amorphous InGaZnO4 (cooled at 270 K/ps), O atom (bonded to 1 Ga and 3 Zn; 3.99 Å from the defect) at an O vacancy holding one H (charge -1; as H on metal; the missing O was bonded to 1 In, 1 Ga and 2 Zn; nearest metals Ga at 1.9 Å, Zn at 2.1 Å, In at 2.3 Å, Ga at 2.4 Å and Zn at 2.5 Å); LAK on r2SCAN geometries (remark: such values missed their lab check; a learned potential made the glass; metals trap two of the electrons, and in HSE06 such forms are almost never as stable as charge +1); C_Q (e²qQ/h) of ¹⁷O 2.89 MHz